crystal & system & method & remark & log10 of the net rate per site in s⁻¹ at 150 °C, ignoring competing reactions & log10 of the net rate per site in s⁻¹ at 250 °C, ignoring competing reactions & log10 of the net rate per site in s⁻¹ at 350 °C, ignoring competing reactions \\
\hline
bare W(110) slab & reaction HfI4 → HfI3* + I* at a full inhibitor layer of ethanol (bound by EtOH → C2H5O* + ½ H2; 6.7 per nm²), less one molecule per cell,, 1.48 nm² surface unit cell, gas-phase pressure of 10 Pa & transition-state theory on r2SCAN+rVV10 & not checked against measurements; a lower path may exist; from a constrained structure, not a true saddle; the inhibitors move aside, over an unknown barrier; the product can fall back, so it assumes a further step that takes 1 s; the reference layer relaxed to a lower form; the top may be a constrained point on the way into the layer; with estimated vibrations & -6.1 & -7.7 & -8.7 \\